Simulation summary

SiC (P6₃mc), P substituting for C at the 90° C-core basal Shockley partial, 4H polytype, Burgers vector 1/3⟨1-100⟩, line along ⟨11-20⟩, glide plane (0001), core structure: glide set, with the single-period reconstruction, one defect per 12.3 Å of line by HSE06 on r2SCAN geometries (remark: the same calculation in r2SCAN missed its lab check in Si; the clean core has a lower form, which was corrected for; the core shifts or is rebuilt, so it depends on the defects' spacing) -> binding energy to the dislocation (positive if they attract, charge +1) 1.74 eV